First-principles data

Fe3CoPt3 in Cm
functional: EAM (force field)
remark: without LO-TO splitting
highest phonon wavenumber at q = 0 (without LO–TO splitting): 258 1/cm